Simulation summary

[r2SCAN] monoclinic HfO₂ (space group P2₁/c), Nᵢ center, ground-state configuration in each charge state (remark: not checked against measurements): transition level ε(2+/+) measured from the VBM = 1.17 eV, rate of change with pressure of ET − EV for the (+2/+1) level = -11 meV/GPa, pressure coefficient of the energy separation from the (+2/+1) level up to the CBM = 16 meV/GPa
[HSE06] 4H-SiC, P_C–V_Si, h site of C, k site of Si, net magnetization 1 μB in the -2 charge state and 0 μB in the -3 charge state, -3 charge state in a metastable structure (remark: the same atoms are lower as another defect): transition level ε(2-/3-) measured from the VBM = 2.82 eV, transition level ε(2-/3-) measured down from the CBM = 0.33 eV
[dielectric-dependent range-separated hybrid r2SCAN] single molybdenum vacancy in a freestanding 2H-MoS₂ monolayer at a biaxial tensile strain of 4% (remark: such values missed their lab check): transition level ε(-/2-) measured from the VBM = 1.88 eV, transition level ε(-/2-) measured down from the CBM = -0.12 eV, ε(-1/-2) vs. vacuum = -4.48 eV
[DD-r2SCAN] beta-Si3N4 (space group P63/m), Y on Si's site, in its lowest form at each charge (remark: not checked against measurements): transition level ε(+/0) measured from the VBM = 1.07 eV, rate of change with pressure of ET − EV for the (+1/0) level = 57 meV/GPa, pressure coefficient of the energy separation from the (+1/0) level up to the CBM = -43 meV/GPa
[HSE06] diamond cubic Si (space group Fd3̄m), Tiᵢ center, ground-state configuration in each charge state: transition level ε(+/0) measured from the VBM = 1.05 eV, rate of change with pressure of ET − EV for the (+1/0) level = -20 meV/GPa, pressure coefficient of the energy separation from the (+1/0) level up to the CBM = 3 meV/GPa; vs expt.: Si (Fd-3m): defect level above the valence band 0.89 eV (for Ti, donor (0/+), interstitial)
[r2SCAN with HSE06 band edges] hexagonal GaN, Wᵢ center (remark: a lower state may be missing; spin-orbit coupling matters here, and is left out; less sure for a partly filled d or f shell; the host's gap may be too narrow): transition level ε(2+/0) measured from the VBM = 2.66 eV, transition level ε(2+/0) measured down from the CBM = 0.55 eV
[HSE06] InGaZnO₄ (space group P2/m), N_O center, cation-ordered structure, O site coordinated by 2 Ga + 2 Zn (mean distance 2.03 Å), total magnetic moment 1 μB for q = 0 and 0 μB for q = -1: transition level ε(0/-) measured from the VBM = 2.14 eV, transition level ε(0/-) measured down from the CBM = 0.88 eV
[HSE06] ZrO₂ (space group Pca2₁), Clᵢ center (remark: a lower state may be missing; the guest may have taken a host atom's site; the host's gap may be too narrow; this method missed its lab check): transition level ε(+/-) measured from the VBM = 2.22 eV, transition level ε(+/-) measured down from the CBM = 3.31 eV, transition level ε(-/2-) measured from the VBM = 4.93 eV, transition level ε(-/2-) measured down from the CBM = 0.60 eV
[dielectric-dependent range-separated hybrid r2SCAN] P on S's site in free-standing monolayer GeS (puckered) (remark: such values missed their lab check): transition level ε(+/0) measured from the VBM = 0.64 eV, transition level ε(+/0) measured down from the CBM = 2.82 eV, ε(+1/0) vs. vacuum = -5.50 eV, transition level ε(0/-) measured from the VBM = 1.57 eV, transition level ε(0/-) measured down from the CBM = 1.89 eV, ε(0/-1) vs. vacuum = -4.57 eV